First-principles data

second transition state for H<sub>3</sub>PO<sub>4</sub>-assisted hydrolysis of the Si–N bond in the silicon nitride cluster model Si(NH<sub>2</sub>)<sub>2</sub>F-N(SiH<sub>3</sub>)<sub>2</sub> in aqueous solution, 3 further explicit waters, etchant at 1 mol/L, associative path; at this point: H transfer by ωB97M-V/SMD//B3LYP-D4 → Si-N Wiberg bond order (bond to the leaving group) 0.74, q<sub>IAO</sub>(central Si) 1.81 e, IAO charge q(N) of the leaving atom -1.32 e
C54 TiGe<sub>2</sub>, r2SCAN structure, axes a < b < c by DFT (PBEsol) → ballistic conductance per unit area across the (111) plane 0.544 ×10¹⁵ S/m²